DFT results

- SrO (P63/mmc, No. 194), gap: G0W0: the Bethe-Salpeter equation (on r²SCAN's bands) BSE-calculated electron–hole binding energy of the lowest-lying spin-singlet exciton 0.522 eV, energy difference ΔE between the first non-dark singlet state and the lowest singlet state 0.000 meV, exciton singlet–triplet splitting 41.3 meV
- chalcopyrite-type LiPN2: r²SCAN, quasi-harmonic to first order r²SCAN orientation-averaged coefficient of linear thermal expansion at room temperature 7.1 ppm/K, r²SCAN mean coefficient of linear thermal expansion (CLTE) between 300 and 1000 K 9.8 ppm/K, Grüneisen γ (300 K, r²SCAN) 1.17, r2SCAN thermal pressure coefficient at room temperature 2.98 MPa/K
- Ni4SiB (211) (P4/nbm, No. 125), NM calculation: r²SCAN surface energy 2.15 J/m2
- Y4ZnS3 (Pm-3m, No. 221): r²SCAN mean atomic volume 22.1 Å³/atom